* bare Ru(0001), tetrakis(dimethylamido)hafnium adsorbed on a full inhibitor layer of phenol (bound by phenol → C6H5O* + ½ H2; 2.5 per nm²), 1.57 nm² cell: rev-vdW-DF2//r2SCAN+rVV10 (remark: not checked against measurements) molecular adsorption energy, E(surface + molecule) − E(surface) − E(molecule) -0.75 eV
* m-HfO2(-111) with surface hydroxyls present as bridging OH (2.3 nm⁻²) and terminal OH (2.3 nm⁻²), reaction O-H* + HfCl4 → O-HfCl3* + HCl at a full inhibitor layer of (dimethylamino)trimethylsilane (bound by SiMe3(NMe2) + H* → SiC3H9* + C2H7N; 3.1 per nm²), A = 1.31 nm², P = 10 Pa: transition-state theory on optB88-vdW//r2SCAN+rVV10 (remark: not checked against measurements; a higher saddle may lie on the way; an unconfirmed saddle; other bonds change too; with estimated vibrations) log10 of the net rate per site in s⁻¹ at 150 °C, ignoring competing reactions -33.0, log10 of the net rate per site in s⁻¹ at 250 °C, ignoring competing reactions -27.0, log10 of the net rate per site in s⁻¹ at 350 °C, ignoring competing reactions -22.9